Calculated properties

Calculations on an Bi atom occupying an Ni site in amorphous Ni50Zr50 (averaged over the different sites) with PBEsol on r²SCAN geometries (remark: not checked against measurements; a learned potential made the glass; only 2 sites gave a value) yield a substitution energy with bulk Bi and bulk Ni as reference states of 0.96 eV.
Calculations on a Ga atom (bonded to 5 O; 3.82 Å from the defect) at an O vacancy holding one H (charge -1; as H on metal; the missing O was bonded to 1 In and 2 Ga; nearest metals Ga at 1.8 Å, In at 2.1 Å, Ga at 2.1 Å, Ga at 3.4 Å and Ga at 3.6 Å) in amorphous In-Ga-O with In:Ga = 1:5 with HSE06 on r²SCAN geometries (remark: such values missed their lab check; a learned potential made the glass; metals trap two of the electrons, and in HSE06 such forms are almost never as stable as charge +1) yield a quadrupole interaction constant C_Q of the ⁷¹Ga nucleus of -12.8 MHz.
With HSE06 on r²SCAN+rVV10 geometries, we obtain for Si-substituted wurtzite Al0.75Sc0.25N (cation-site fraction 6.25%) with compensating cation vacancies (cation-site fraction 2.08%) ((0001) layer, +2% biaxial strain, one quasi-random Al32Sc12Si3N48 structure, lowest polarization-inversion path found with no constraint on the path, 48 formula units) a theoretical energy band gap (at the transition state) of 4.00 eV.
With RPBE-D3//r²SCAN+rVV10, we obtain for CoCp2 adsorbed on Si(100)-(2×1), with one F on each dimer atom (intact molecule, surface coverage 0.85 nm^-2) (remark: not checked against measurements; the gap nearly closes, so it's sensitive to the cell and method) an adsorption energy (negative if bound) of -1.09 eV.
With r2SCAN, we obtain for vacancy-assisted lithium migration in Pd2Si (P-62m) (replacing palladium, with a palladium-site vacancy as its partner) (remark: this method missed its lab check; the whole cell distorts, so it may depend on the cell's size) an extrinsic diffusion activation energy (fixed vacancy concentration) of 1.12 eV.
With HSE06 on r²SCAN geometries, we obtain for an In atom (bonded to 5 O at 2.07 to 2.32 Å) in amorphous In-Ga oxide (In:Ga = 1:1) (defect-free, quenched sample 6) (remark: such values missed their lab check, which had only other elements; a learned potential made the glass) a quadrupole coupling constant C_Q of ¹¹⁵In of 291 MHz.
Calculations on an ordered monolayer of the alkyne C12H5F17 (R-C≡CH → RCC* + ½ H2, R = 1H,1H,2H,2H-perfluorodecyl) on bare Au(111) (2.75 molecules per nm², 1 per cell) with r²SCAN+rVV10 on rev-vdW-DF2 geometries (remark: this kind of calculation missed its lab check; such changes were mostly too negative; without the herringbone reconstruction) yield a work function shift ΔΦ on coating of -0.32 eV.
With r²SCAN ΔSCF on r²SCAN+rVV10 geometries, we obtain for a Cl atom (bonded to Si, and to Hf of the surface) of intact adsorbed Si2Cl6 on clean (001) face of HfO2 in the monoclinic phase (surface coverage 0.95 nm⁻²) (remark: not checked against measurements; the surface is metastable, as it has a lower form; at best metastable, as a reacted form is lower) a ΔBE(Cl 2p3/2) vs. Cl bonded to Si in Si2Cl6(g) of -1.23 eV, an initial-state contribution to the Cl 2p3/2 core-level shift relative to Cl bonded to Si in gas-phase Si2Cl6 of 0.23 eV and a final-state contribution to the Cl 2p3/2 core-level shift relative to Cl bonded to Si in gas-phase Si2Cl6 of -1.46 eV.
Calculations on the band of the wag of BH2 bonded to two Ge (one mode per cell) at the reacting site after the step B2H6(g) → BH3* + BH3(g) (at the two atoms of one dimer (bare Ge and bare Ge)) on H/Ge(001)-(2×1) (fully covered apart from the reacting sites) (2.6 nm² per periodic cell) with rev-vdW-DF2 (remark: the product may have lower forms) yield a harmonic frequency ω of 695 1/cm.
Calculations on the aqueous cleavage of the Si-N bond of Si(OH)3-NHSiH3 (a cluster model of silicon nitride) by HF2⁻ (2 further explicit waters, etchant at 1 mol/L, an alternative to the lowest path found, associative path) with ωB97M-V/SMD//B3LYP-D4 (remark: this method missed its lab check; ωB97M-V's Si-N barriers are far below those from measured etch rates) yield a Gibbs free energy barrier at 25 °C (largest rise from the reactants or any preceding minimum) of 57.5 kJ mol⁻¹.
Calculations on gaseous Y(OH) (name: hydroxoyttrium) with binary-encounter-Bethe (BEB) theory on G0W0 levels//ωB97X-D3(BJ) (remark: not checked against measurements) yield a total electron impact ionisation cross-section at 8 eV of 1.72 Å², a total electron impact ionisation cross-section at 10 eV of 3.13 Å², a total electron impact ionisation cross-section at 12 eV of 4.15 Å², a total electron impact ionisation cross-section at 15 eV of 5.49 Å², a total electron impact ionisation cross-section at 20 eV of 6.93 Å² and a total electron impact ionisation cross-section at 30 eV of 8.15 Å².
Calculations on H loss from cyclo[CH2CH2CH2CH2CH2CH]* to the surface, giving cyclo[CH2CH2CH2CH2CHCH]* + H*, on Rh(100) with rev-vdW-DF2 (remark: this method missed its lab check) yield an energy barrier for the surface reaction from the adsorbed initial state of 0.29 eV.